DFT results

When Be4CN4 (Cmcm) is calculated with DFT (PBE), the formation enthalpy is -0.57 eV per atom.
We ran r2SCAN+rVV10 on tetragonal CsMnCrTe2 (I-4m2) and found that its formation enthalpy is -0.78 eV per atom.
When orthorhombic WIrB (Pnma) is calculated with r2SCAN meta-GGA, the formation enthalpy is -0.25 eV per atom.
We ran r2SCAN meta-GGA on orthorhombic Zr2AuZn2Al3 (Fmm2) and found that its formation enthalpy is -0.51 eV per atom.
We ran r2SCAN meta-GGA on Cs3GaPb4 (Cmc21) and found that its formation enthalpy is -0.32 eV per atom.
We ran r2SCAN meta-GGA on tetragonal CsAgHfF6 (P4/nmm) and found that its formation enthalpy is -3.23 eV per atom.
When wurtzite-derived BeCN2 is calculated with r2SCAN meta-GGA, the formation enthalpy is -0.47 eV per atom.
When tetragonal AuGaI4 (I-4) is calculated with HSE06 hybrid DFT, the formation enthalpy is -0.44 eV per atom.